Calculated properties

Crystal	Space group	Functional	E_form [eV per atom]
Rb2NaLiO2	Ibam	r2SCAN+rVV10	-1.38
CsK2OI	#123	r2SCAN+rVV10	-1.41
C10H13N5O4	#4	r2SCAN+rVV10	-0.29
TiV3Al2C2	#156	DFT-r2SCAN	-0.64